{"compound": "Ti2Fe3Sb2", "space_group": "R3m", "system": "neutral H interstitial, 28-atom cell, from the pure elements", "method": "DFT-r2SCAN", "remark": "doubtful: the run may have ended in a false, metastable or unconverged electronic or spin state", "defect formation energy [eV]": 1.70}
{"compound": "CuTe3TiTl", "space_group": "#11", "system": "(010) surface plane, 7.8 Å film", "method": "r2SCAN+SOC", "calculated smallest direct gap [eV]": 0.813}
{"compound": "Ba2PdSr3", "space_group": "#71", "method": "HSEsol", "density of states within about 0.2 eV of the Fermi level [states/eV per atom]": 0.780}
{"compound": "NbSnTa", "space_group": "#107", "system": "(100) surface plane, 8.8 Å film", "method": "DFT-HSE06", "remark": "doubtful: it includes the strain energy of another functional's geometry", "surface energy [J/m²]": 2.30}
{"compound": "LaInO", "space_group": "P4/nmm", "method": "DFT-HSE06", "remark": "doubtful: it includes the strain energy of another functional's geometry", "energy of formation [eV per atom]": -2.18}
{"compound": "EuTiO3Cl", "space_group": "C2/m", "method": "DFT-r2SCAN", "volume [Å³ per atom]": 15.4}
{"compound": "NiS3SnTi", "system": "point defect Bi_Sn in a sheet, 1 in 6", "method": "DFT-PBEsol", "remark": "doubtful", "work function [eV]": 4.46}
{"compound": "Pd2Sn", "space_group": "Pnma", "system": "In substituting for Sn, 1 in 8", "method": "r2SCAN+SOC", "density of states within about 0.4 eV of the Fermi level [states/eV per atom]": 0.321}
{"compound": "N2Sc3Zn", "space_group": "#194", "system": "point defect Co_Zn, 1 in 8", "method": "DFT-PBEsol", "density of states within about 0.4 eV of the Fermi level [states/eV per atom]": 0.523, "spin polarisation near the Fermi level [%]": -6.69}
{"compound": "PtB", "space_group": "I4/mmm", "system": "(100) surface, 3.8 Å film", "method": "HISS+SOC", "calculated band gap [eV]": 0.00}
{"compound": "Ti6Rh7Al16", "space_group": "Fm-3m", "system": "Cd substituting for Al (9-fold site), 1 in 16", "method": "HSE12", "density of states within about 0.4 eV of the Fermi level [states/eV per atom]": 0.327}
{"compound": "As4BaCo6", "space_group": "#139", "method": "DFT-r2SCAN", "lattice constant a [Å]": 3.790, "lattice constant c [Å]": 23.83}
{"compound": "Mo2SSeTe2", "space_group": "#8", "system": "two-dimensional crystal, 2 layers", "method": "r2SCAN+D3(BJ)", "hole mass (harmonic mean over directions) [m_e]": 2.498}
{"compound": "NiAs-type AlP", "system": "(10-10) surface plane, 18.6 Å film", "method": "PET-OMat-S (machine-learned potential)", "surface energy [J/m²]": 0.90}
{"compound": "CoNi3Pd", "space_group": "#44", "method": "BEEF-vdW", "net moment [μB per atom]": 0.80}
{"compound": "Al4BaMg8", "space_group": "#139", "system": "neutral point defect V_Mg (10-fold site), 52-atom cell, from the pure elements", "method": "DFT-HSE06", "remark": "doubtful: it includes the strain energy of another functional's geometry", "defect formation energy [eV]": 0.90}